formula  symmetry  case  measured  method  remark  result
La2CuPd5Ni4  Cmmm  -  -  MACE-MPA-0 (machine-learned potential)  -  Hill-averaged shear modulus G_H 48.92 GPa; Young's modulus (Voigt–Reuss–Hill average) 128.9 GPa; highest Gamma-point phonon wavenumber of the calculated cell 273.6 cm^-1; ν_H 0.318; longitudinal sound speed in the polycrystalline material 4.496 km/s; isotropic aggregate V_S 2.325 km/s
W4TiCN4  Amm2  neutral nitrogen vacancy (VN) (site 4 of 4), pure-element reservoirs, 50-atom supercell  -  r2SCAN+SOC  doubtful: it includes the strain energy of another functional's geometry  defect formation enthalpy ΔH_f 3.78 eV
Ca3Y3AgS8  R-3m  neutral Ag interstitial, 30-atom cell, from the pure elements  -  SCAN+rVV10  doubtful: it includes the strain energy of another functional's geometry  defect formation enthalpy ΔH_f 0.10 eV
Nb5Si3  P63/mcm  platinum dopant on a silicon site (PtSi), 1-in-12 replacement  -  PBEsol  -  energy of substitution 0.72 eV
AlCu3  Immm  -  -  PBEsol  -  volume 12.0 Å³/atom
MnFeS2  P-4m2  sheet, 4 layers  -  r2SCAN+D3(BJ)  -  near-Fermi-level density of states (DOS, window half-width ≈ 0.2 eV) 0.889 states/eV per atom; spin polarization ratio near the Fermi energy -6.68 %; largest atomic spin magnetic moment 3.644 μ_B
CoMoSi  Pnma  -  -  r2SCAN  -  near-Fermi-level density of states (DOS, window half-width ≈ 0.4 eV) 0.774 states/eV per atom
Zr8N2O3  C2/m  bismuth dopant on a zirconium site (BiZr) (next to 1 N and 3 O), 1-in-16 replacement  -  r2SCAN  -  near-Fermi-level density of states (DOS, window half-width ≈ 0.4 eV) 0.430 states/eV per atom
Au3Pt  P-6m2  -  -  HISS  doubtful  near-Fermi-level density of states (DOS, window half-width ≈ 0.4 eV) 0.325 states/eV per atom
SnAg7Au3  P3m1  neutral oxygen in an interstitial position (O_i), pure-element reservoirs, 33-atom supercell  -  PBEsol  doubtful: a reported test of magnetic order or of stability may not show what is said of it  defect formation enthalpy ΔH_f -0.48 eV
In4AlAs5  I-4  -  -  MACE-MPA-0+D3(BJ) (machine-learned potential)  without LO-TO splitting  highest-frequency Γ mode without LO–TO splitting 342 cm^-1
RbLiGeF6  P312  -  -  PBEsol  -  average electron effective mass 0.70 m₀
SnGa2Co2 (0001) surface  P-3m1  film thickness 9.7 Å  -  mBEEF  doubtful: it includes the strain energy of another functional's geometry  γ_surf 1.58 J m-2
Co2NbMg  -  (110) film, film thickness ~11 Å  -  HSE06  -  near-Fermi-level density of states (DOS, window half-width ≈ 0.2 eV) 0.412 states/eV per atom; spin polarization ratio near the Fermi energy -0.38 %; largest atomic spin magnetic moment 1.663 μ_B
CaIr2Sn2  Cmme  Zr substituting for Ca, 1 in 6  -  r2SCAN  -  near-Fermi-level density of states (DOS, window half-width ≈ 0.4 eV) 0.403 states/eV per atom
Cd5MgTe6  P-4m2  chlorine dopant on a tellurium site (ClTe) (site 1 of 3), 1-in-12 replacement  -  PBEsol+D3(BJ)  doubtful: it includes the strain energy of another functional's geometry  energy of substitution 0.28 eV
GaTi4C3  P63/mmc  niobium dopant on a titanium site (NbTi) (3-fold site), dopant: Nb, 12.5%  -  mBEEF  -  near-Fermi-level density of states (DOS, window half-width ≈ 0.4 eV) 0.278 states/eV per atom
KB3H8  P21/m  Ga substituting for B (4-fold site), 1 in 12  -  AM05  doubtful: it includes the strain energy of another functional's geometry  energy of substitution 0.95 eV
Pd7MgSb2As2 (100) surface  C2/m  film thickness 8.1 Å  -  HSE06  -  calculated energy band gap 0.00 eV
CrV2Ti (110) surface  P4/mmm  film thickness 6.2 Å  -  LDA  -  near-Fermi-level density of states (DOS, window half-width ≈ 0.2 eV) 1.396 states/eV per atom
Al2Zn2Ca  I4/mmm  -  -  r2SCAN  -  near-Fermi-level density of states (DOS, window half-width ≈ 0.4 eV) 0.322 states/eV per atom; Hill-averaged shear modulus G_H 45.37 GPa; Young's modulus (Voigt–Reuss–Hill average) 111.6 GPa; second-order elastic constant C11 129.7 GPa; second-order elastic constant C12 25.71 GPa; second-order elastic constant C13 47.86 GPa
GaZnMn2 (110) surface  Fm-3m  film thickness 8.3 Å  -  r2SCAN+rVV10  -  γ_surf 1.52 J m-2
stannite ZnCu2GeS4  -  cadmium dopant on a zinc site (CdZn), 1-in-5 replacement  undoped ZnCu2GeS4 (stannite, I-42m): band gap 2.25 eV (300 K, direct)  r2SCAN  -  calculated largest energy gap near the Fermi level 0.776 eV; calculated electronic gap between occupied and empty levels 0.776 eV
In2NaI3  Immm  -  -  HSE06  -  calculated energy band gap 2.25 eV